| formula | symmetry | case | functional | result | measured |
|---|---|---|---|---|---|
| ordered InSe$_{0.5}$S$_{0.5}$ | Cm | 2D form, 1L | PBE+D3(BJ) | enthalpy of formation -0.47 eV atom⁻¹ | - |
| γ-GaSe | R3m | sheet, 2 layers | r²SCAN+D3(BJ) | CBM depth below vacuum 3.64 eV | GaSe (phase not stated): electron affinity 3.35 eV |